Calculated properties

tetragonal PtNiS2 (P41, #76) | PET-MAD, harmonic, on a structure that the potential relaxed and DFT didn't | wavenumber of the lowest-lying q = 0 optical phonon computed with an ML potential (negative for an unstable mode) 47 cm^-1 | MLIP highest zone-center phonon frequency without the non-analytical correction 453 cm^-1 | MLIP-predicted frequency of the softest cell-doubling mode (negative for an unstable mode) 28 cm^-1 | most negative phonon frequency (MLIP, 0 if no imaginary modes) 0 cm^-1 | phonon ω_max (MLIP) 453 cm^-1 | MLIP-predicted mean phonon wavenumber 260 cm^-1